Calculated properties

HSE06 gives the (010) surface of scandium iron carbide Sc3FeC4 (space group #71) (6.5 Å thick film) (remark: doubtful) an E_vac − E_F of 4.0 eV. HSE06 gives the cesium gold sulfide CsAuS2 (space group #127) a V/N of 30 Å³ per atom. SevenNet-l3i5+D3(BJ) (machine-learned potential) gives Sn-site Sb (Sb_Sn) in Hf1 S2 Se2 Sn1 (space group #164) (1 in every 4 substituted) a ΔE_sub of 0.9 eV. r2SCAN+SOC predicts that the (100) surface of PtAu3 (space group I4/mmm) (10.3 Å film) (remark: doubtful) has an electronic density of states near the Fermi level (within about 0.2 eV) of 0.330 states/eV per atom. HSE12+SOC predicts that the Pb3 S1 Se3 Sn1(010) surface (space group #8) (6.4 Å thick film) has an EA of 3.8 eV. HSE06 predicts that the (100) surface of HfTi4MoN6 (space group C2/m) (13.6 Å film) (remark: doubtful: it includes the strain energy of another functional's geometry) has a surface energy σ of 2.5 J m⁻². r2SCAN predicts that a neutral vacant S site (Va_S) (4-fold site) in bismuth sulfide Bi2S3 (space group #2) (30 atoms/cell) has a mean outward NN displacement Δr around the defect of -0.186 Å and a maximum change in position of a host atom of 0.642 Å. HSE06 predicts that the (100) surface of CaPdPtGe2 (space group I-4m2) (4.3 Å film) has an E_vac − E_F of 3.9 eV. r2SCAN+rVV10 gives As-site P (P_As) (site 3 of 4) in cobalt palladium arsenide CoPdAs6 (space group #12) (1 in every 24 substituted) an electronic density of states near the Fermi level (within about 0.4 eV) of 0.384 states/eV per atom. LDA predicts that Ge1 Se11 Ta6 (space group #143) (well-separated dopants) has an electronic density of states near the Fermi level (within about 0.4 eV) of 0.662 states/eV per atom. r2SCAN predicts that La2GaAl7 (space group P4mm) has an electronic density of states near the Fermi level (within about 0.4 eV) of 0.428 states/eV per atom. SevenNet-0 (machine-learned potential) predicts that a neutral Ru vacancy (next to 1 Ni, 5 Ru and 7 Ta) in Ta5Ru6Ni (space group Immm) (24-atom cell, from the pure elements) has a ΔE_f of 1.7 eV. r2SCAN predicts that Zn-site Ga (Ga_Zn) (site 1 of 3) in intermetallic Hf6CuZn5 (space group #12) (1 in every 10 substituted) has an electronic density of states near the Fermi level (within about 0.4 eV) of 0.530 states/eV per atom. rev-vdW-DF2 gives the intermetallic Nb5W3(110) surface (space group #123) (11.4 Å thick film) (remark: doubtful: it includes the strain energy of another functional's geometry) a surface energy σ of 2.8 J m⁻². GFN1-xTB (tight binding) predicts that ordered Si0.5Ge0.5 (space group #1) has a calculated largest gap near E_F of 0.324 eV and a calculated highest occupied to lowest unoccupied eigenvalue gap of 0.324 eV. Experimentally, Si0.5Ge0.5 (alloy, amorphous) has an optical gap of 1.45 eV (film, hydrogenated a-Si,Ge:H, about 50 at.% Ge, glow discharge, Tauc plot). HISS predicts that the Gd2 O7 Si2(010) surface (space group #14) (16.5 Å thick film) has an ionization potential (IP) of 7.9 eV. PET-OMat-S (machine-learned potential) gives As substituting for Si in WMn2Si (space group P4/mmm) (1 in 8) a ΔE_sub of 1.5 eV. PBEsol gives Ag3AuIn8 (space group P422) a D_calc of 9.166 g/cm^3, a mean nearest-neighbor separation of 2.899 Å, a mean Ag–neighbor distance (10 nearest neighbors) of 2.914 Å and a mean Au–neighbor distance (10 nearest neighbors) of 2.909 Å. HSE12s+SOC gives the ordered Ta2W0.5Mo0.5(110) surface (space group #123) (9.1 Å thick film) an electronic density of states near the Fermi level (within about 0.2 eV) of 0.685 states/eV per atom. PBEsol gives the (010) surface of francium rubidium oxide FrRbO4 (space group #12) (4.3 Å thick film) an E_vac − E_F of 3.5 eV. HSE06 gives intermetallic YZn3 (space group #62) a calculated VBM–CBM gap of 0.0 eV. MACE-MPA-0 (machine-learned potential) predicts that ordered GaP0.4As0.2Sb0.4 (space group #44) has a G_VRH of 32.20 GPa, an E_VRH of 82.02 GPa, a Poisson's ratio (Voigt–Reuss–Hill average) of 0.274, a hardness (Vickers, empirical estimate) of 4.862 GPa, a longitudinal sound speed in the polycrystalline material of 4.594 km/s and a transverse elastic wave velocity in the polycrystal of 2.564 km/s. rev-vdW-DF2 gives the intermetallic CaRhBi(010) surface (space group #62) (7.0 Å thick film) an E_vac − E_F of 3.7 eV. r2SCAN predicts that the zirconium gallium tin carbide Zr4GaSnC2 (space group #187) has an electronic density of states near the Fermi level (within about 0.2 eV) of 0.292 states/eV per atom.